First-principles data

formula, symmetry, theory, result
BiGa2Pt2, I4/mmm, r²SCAN, nearest neighbours (Pt–Ga) 2.54 Å; nearest neighbours (Pt–Bi) 3.11 Å
AuRh2Y4, R-3m, r²SCAN, interband ε2 (3 eV) 9.9; interband ε2 (5 eV) 9.2
Al3Au4Mg2, Cmce, r²SCAN, unscreened plasma energy of free electrons 5.39 eV; least unscreened plasma energy over polarisations 4.75 eV; lowest plasmon 12.61 eV; plasmonic quality −ε1/ε2 at 633 nm 0.81; sunlight absorbed by an opaque piece 27 %; daylight through a 10 nm film 28 %
AgAsPd2, Cmcm, r²SCAN, states at the Fermi level per eV per atom of its element (Pd 4d) 0.25; states at the Fermi level per eV per atom of its element (Ag 4d) 0.046; states at the Fermi level per eV per atom of its element (As 4s) 0.057; states at the Fermi level per eV per atom of its element (As 4p) 0.45